Simulation summary

PtSn3O5 (P2/c) was studied in r2SCAN+rVV10, where its E_f equals -1.64 eV/atom.
Within r²SCAN, HfScLaO₅ (No. 55) is found to have a magnetization M of 0.00 μB/atom.
Within r2SCAN+rVV10, VNb₂Se₉ (No. 2) (remark: the magnetic order is undecided) is found to have a magnetization M of 0.00 μB/atom.
Within r²SCAN, the (112̄0) facet of GaCdAsS (No. 160) is found to have an ionization potential of 5.60 eV.